[PET-OMat-S (machine-learned potential)] HgPb4S3Se2 (space group I4/mmm) (remark: without LO-TO splitting): highest optical phonon frequency at Γ = 274 cm-1
[PET-OMat-S (machine-learned potential)] PtNiPb₂O₆ (space group R3, No. 146) (remark: without LO-TO splitting): highest optical phonon frequency at Γ = 567 cm-1
[PET-OMat-S (machine-learned potential)] RbKLiAs (space group P2₁/m, No. 11) (remark: without LO-TO splitting): highest optical phonon frequency at Γ = 460 cm-1
[SevenNet-l3i5 (machine-learned potential)] Nb2C (space group P-3m1) (remark: without LO-TO splitting): highest optical phonon frequency at Γ = 615 cm-1
[PET-OMat-S (machine-learned potential)] NaCrTe2 (space group R-3m) (remark: without LO-TO splitting): highest optical phonon frequency at Γ = 257 cm-1
[PET-OMat-S (machine-learned potential)] Ga₄P₃Bi (space group I4̄2m, No. 121) (remark: without LO-TO splitting): highest optical phonon frequency at Γ = 341 cm-1
[r2SCAN+rVV10] CSe2 (space group Pa-3), at 6 GPa (remark: without LO-TO splitting): highest optical phonon frequency at Γ = 1321 cm-1
[PBEsol] Au₂CuIn (space group Pmmn, No. 59) (remark: without LO-TO splitting): highest optical phonon frequency at Γ = 173 cm-1
[PET-OMat-S+D3(BJ) (machine-learned potential)] C₂₀H₁₂N₄S₄ (space group C2/c, No. 15) (remark: without LO-TO splitting): highest optical phonon frequency at Γ = 3188 cm-1
[PET-OMAD-S (machine-learned potential)] In₈AsP₃Sb₄ (space group C2, No. 5) (remark: without LO-TO splitting): highest optical phonon frequency at Γ = 306 cm-1
[GFN1-xTB (tight binding)] ordered Si₀.₅Sn₀.₅ (space group F4̄3m, No. 216), +0.75% isotropic strain within the (111) plane (remark: without LO-TO splitting): highest optical phonon frequency at Γ = 357 cm-1
[PET-OMAD-S (machine-learned potential)] Pt₆GeSi₂ (space group Fmmm, No. 69) (remark: without LO-TO splitting): highest optical phonon frequency at Γ = 361 cm-1
[SevenNet-l3i5 (machine-learned potential)] rubidium uranate (space group Cmmm, No. 65) (remark: without LO-TO splitting): highest optical phonon frequency at Γ = 669 cm-1
[MACE-MPA-0 (machine-learned potential)] La₂Ni₂Ag (space group Cmmm, No. 65) (remark: without LO-TO splitting): highest optical phonon frequency at Γ = 140 cm-1
[PBEsol] HfZrPtCo (space group F4̄3m, No. 216) (remark: without LO-TO splitting): highest optical phonon frequency at Γ = 184 cm-1
[SevenNet-0 (machine-learned potential)] HfWO₄ (space group I4̄m2, No. 119) (remark: doubtful: it relaxed to a cell whose proportions differ from the given one's by over 8%; without LO-TO splitting): highest optical phonon frequency at Γ = 446 cm-1